First-principles data

## AgMg2Sc3 (No. 123), substitutional lithium impurity at the silver site (LiAg), doped with 11.1% lithium
HSE12s results
density of states within about 0.4 eV of the Fermi level: 0.710 states/eV per atom

## N3YZr2 (No. 139), (001) surface, 13.9 Å thick
r²SCAN results
remark: doubtful
work function: 2.17 eV

## Ba2MgSr (No. 123)
r²SCAN results
density of states within about 0.2 eV of the Fermi level: 1.168 states/eV per atom
mean Fermi velocity: 2.735 10⁵ m/s

## BiPd4Pt (No. 12), substitutional lead impurity at the bismuth site (PbBi), 1 in every 6 substituted
optB88-vdW results
density of states within about 0.4 eV of the Fermi level: 0.813 states/eV per atom